Computed values

Task: estimate the RPBE//r²SCAN+rVV10 result for the reaction Br(g) → Br(surface) on clean TiN(100) surface after uptake of 11.2 Br atoms/nm² (surface unit cell of 0.71 nm²) (remark: not checked against measurements; a rebuilt layer, which a real surface needn't reach).
Answer: mean reaction energy (from zero up to this coverage) -2.16 eV

Q: What does rev-vdW-DF2//r²SCAN+rVV10 give for the reaction N(surface) + 3/2 F2(g) → 3 F(surface) + 1/2 N2(g) on β-Si3N4(0001) with 6.0 F and 6.0 NH per nm², after replacing 2.0 N per nm² by 3 F each (1.50 nm² cell) (remark: not checked against measurements; a rebuilt layer, which a real surface needn't reach)?
A: The mean reaction energy (from zero up to this coverage) is -9.59 eV.

Q: What does rev-vdW-DF2//r²SCAN+rVV10 give for the reaction S(g) → S(surface) on initially bare Ni(100), after adsorbing 12.5 S per nm² (0.96 nm² cell) (remark: r2SCAN+rVV10 missed its lab check; a rebuilt layer, which a real surface needn't reach; its electronic state is in doubt; this coverage is unstable against its neighbours, or a lower structure was missed)?
A: The mean reaction energy (from zero up to this coverage) is -4.89 eV.

Task: estimate the r²SCAN+rVV10 result for the reaction O(surface) + 2 HCl(g) → 2 Cl(surface) + H2O(g) on initially bare wurtzite ZnO(10-10) with 0.7 O/nm² each replaced by 2 Cl (surface unit cell of 1.34 nm²) (remark: not checked against measurements).
Answer: mean reaction energy (from zero up to this coverage) -2.52 eV

Task: estimate the rev-vdW-DF2//r²SCAN+rVV10 result for the reaction 1/2 H2(g) → H(surface) on monolayer MoS2 + 2.9 H/nm² adsorbed (surface unit cell of 1.40 nm²) (remark: not checked against measurements).
Answer: mean reaction energy (from zero up to this coverage) 1.46 eV and mean reaction energy (from 1.4 per nm² up to this coverage) 1.44 eV

Q: What does r²SCAN+rVV10 give for the reaction 1/2 I2(g) → I(surface) on iridium (111) surface, bare before adsorption, with 7.9 × 10¹⁴ I atoms/cm² adsorbed (surface unit cell of 0.76 nm²) (remark: this method missed its lab check)?
A: The mean reaction energy (from zero up to this coverage) is -1.50 eV and the mean reaction energy (from 5.2 per nm² up to this coverage) is -0.24 eV.

Task: estimate the HSE06//r²SCAN+rVV10 result for the reaction 1/2 F2(g) → F(surface) on initially bare diamond(100), with symmetric dimers (2×1), after adsorbing 23.7 F per nm² (1.01 nm² cell) (remark: r2SCAN+rVV10 missed its lab check on metals; a rebuilt layer, which a real surface needn't reach; r2SCAN+rVV10's magnetism here may be an artefact).
Answer: mean reaction energy (from zero up to this coverage) -3.03 eV and mean reaction energy (from 19.8 per nm² up to this coverage) -3.06 eV

Q: What does r²SCAN+rVV10 give for the reaction 1/2 O2(g) → O(surface) on initially bare Al(110), after adsorbing 6.7 O per nm² (0.90 nm² cell) (remark: this method missed its lab check; a rebuilt layer, which a real surface needn't reach)?
A: The mean reaction energy (from zero up to this coverage) is -4.72 eV and the mean reaction energy (from 4.4 per nm² up to this coverage) is -5.05 eV.

Task: estimate the rev-vdW-DF2//r²SCAN+rVV10 result for the reaction OH(surface) + 1/2 Cl2(g) → Cl(surface) + 1/2 O2(g) + 1/2 H2(g) on AlN(10-10), with one OH on each top Al and one H on each top N, after replacing 6.5 OH per nm² by Cl (0.93 nm² cell) (remark: not checked against measurements; the starting surface has a lower form).
Answer: mean reaction energy (from zero up to this coverage) 1.54 eV

Task: estimate the HSE06//r²SCAN+rVV10 result for the reaction HCl(g) → HCl(surface, split or whole) on HCl-adsorbed a-Al2O3 (2.7 HCl/nm², initially bare surface) (surface unit cell of 1.11 nm²) (remark: not checked against measurements; a rebuilt layer, which a real surface needn't reach; one patch of a glass that a learned potential made).
Answer: mean reaction energy (from zero up to this coverage) -1.79 eV and mean reaction energy (from 0.9 per nm² up to this coverage) -1.53 eV

Task: estimate the r²SCAN+rVV10 result for the reaction 1/2 O2(g) → O(surface) on copper (100) surface, bare before adsorption, with 3.9 × 10¹⁴ O atoms/cm² adsorbed (surface unit cell of 1.01 nm²) (remark: this method missed its lab check).
Answer: mean reaction energy (from zero up to this coverage) -2.33 eV and mean reaction energy (from 1.0 per nm² up to this coverage) -2.33 eV

Task: estimate the RPBE//r²SCAN+rVV10 result for the reaction HCl(g) → Cl(surface) + 1/2 H2(g) on Cl adsorbed on clean Ge(100)-p(2×2) with tilted dimers, 3.1 atoms/nm² (surface unit cell of 1.28 nm²) (remark: r2SCAN+rVV10 missed its lab check on metals).
Answer: mean reaction energy (from zero up to this coverage) -0.89 eV

Task: estimate the HSE06//r²SCAN+rVV10 result for the reaction HF(g) → HF(surface, split or whole) on initially clean GaN(10-10) with 2.0 adsorbed HF molecules per nm² (surface unit cell of 0.99 nm²) (remark: not checked against measurements).
Answer: mean reaction energy (from zero up to this coverage) -2.84 eV and mean reaction energy (from 1.0 per nm² up to this coverage) -3.05 eV

Q: What does rev-vdW-DF2//r²SCAN+rVV10 give for the reaction O(surface) + Cl2(g) → 2 Cl(surface) + 1/2 O2(g) on surface of amorphous InGaZnO4, initially clean, on which O atoms at an areal density of 1.7 nm⁻² have each been replaced with 2 Cl (surface unit cell of 1.16 nm²) (remark: not checked against measurements; one patch of a glass that a learned potential made)?
A: The mean reaction energy (from zero up to this coverage) is -1.83 eV.

Task: estimate the HSE06//r²SCAN+rVV10 result for the reaction O(surface) + H2S(g) → S(surface) + H2O(g) on initially bare bixbyite In2O3(111), after replacing 1.7 O per nm² by S (1.78 nm² cell) (remark: not checked against measurements).
Answer: mean reaction energy (from zero up to this coverage) -1.41 eV and mean reaction energy (from 0.6 per nm² up to this coverage) -1.37 eV

Q: What does RPBE//r²SCAN+rVV10 give for the reaction OH(surface) + 1/2 Cl2(g) → Cl(surface) + 1/2 O2(g) + 1/2 H2(g) on hydroxylated β-Ga2O3(010), with 5.8 terminal OH and 5.8 bridging OH per nm², after replacing 2.9 OH per nm² by Cl (1.37 nm² cell) (remark: not checked against measurements)?
A: The mean reaction energy (from zero up to this coverage) is 0.94 eV.

Q: What does r²SCAN+rVV10 give for the reaction OH(surface) + 1/2 Cl2(g) → Cl(surface) + 1/2 O2(g) + 1/2 H2(g) on restructured amorphous SiO2 bearing OH groups, of which 2.8 per nm² have been replaced with chlorine (surface unit cell of 1.45 nm²) (remark: not checked against measurements; a rebuilt layer, which a real surface needn't reach; one patch of a glass that a learned potential made)?
A: The mean reaction energy (from zero up to this coverage) is 1.74 eV.

Q: What does HSE06//r²SCAN+rVV10 give for the reaction O(surface) + 1/2 S2(g) → S(surface) + 1/2 O2(g) on pristine m-ZrO2(-111) after substitution of S for 3.0 O/nm² (surface unit cell of 1.33 nm²) (remark: not checked against measurements)?
A: The mean reaction energy (from zero up to this coverage) is 1.44 eV.

Task: estimate the r²SCAN+rVV10 result for the reaction OH(surface) + HCl(g) → Cl(surface) + H2O(g) on 4H-SiC(0001), with one OH on each top Si atom, after replacing 3.1 OH per nm² by Cl (0.98 nm² cell) (remark: this method missed its lab check on metals; on the hexagonally stacked one of this polytype's two terraces; the starting surface has a lower form).
Answer: mean reaction energy (from zero up to this coverage) 0.42 eV and mean reaction energy (from 1.0 per nm² up to this coverage) 0.43 eV

Task: estimate the r²SCAN+rVV10 result for the reaction Cl(g) → Cl(surface) on silver (100) surface, bare before adsorption, with 6.0 × 10¹⁴ Cl atoms/cm² adsorbed (surface unit cell of 1.33 nm²) (remark: this method missed its lab check).
Answer: mean reaction energy (from zero up to this coverage) -3.43 eV

Task: estimate the rev-vdW-DF2//r²SCAN+rVV10 result for the reaction O(g) → O(surface) on ruthenium (10-10) surface, bare before adsorption, with 13.1 × 10¹⁴ O atoms/cm² adsorbed (surface unit cell of 0.92 nm²) (remark: r2SCAN+rVV10 missed its lab check; r2SCAN+rVV10's magnetism here may be an artefact).
Answer: mean reaction energy (from zero up to this coverage) -5.47 eV

Task: estimate the RPBE//r²SCAN+rVV10 result for the reaction OH(surface) + 1/2 Cl2(g) → Cl(surface) + 1/2 O2(g) + 1/2 H2(g) on OH-terminated amorphous HfO2 (6.7 nm⁻² initially) after OH-to-Cl exchange of 0.8 nm⁻² (surface unit cell of 1.20 nm²) (remark: not checked against measurements; one patch of a glass that a learned potential made).
Answer: mean reaction energy (from zero up to this coverage) 0.81 eV

Q: What does RPBE//r²SCAN+rVV10 give for the reaction HCl(g) → Cl(surface) + 1/2 H2(g) on Cl adsorbed on clean Si(100)-p(2×2) with tilted dimers, 5.1 atoms/nm² (surface unit cell of 1.18 nm²) (remark: r2SCAN+rVV10 missed its lab check on metals)?
A: The mean reaction energy (from zero up to this coverage) is -1.46 eV.

Task: estimate the r²SCAN+rVV10 result for the reaction OH(surface) + HCl(g) → Cl(surface) + H2O(g) on hydroxylated bixbyite Y2O3(111) surface bearing 3.1 bridging OH/nm², after 2.1 OH/nm² were substituted by Cl (surface unit cell of 1.94 nm²) (remark: not checked against measurements).
Answer: mean reaction energy (from zero up to this coverage) -0.93 eV and mean reaction energy (from 1.0 per nm² up to this coverage) -0.77 eV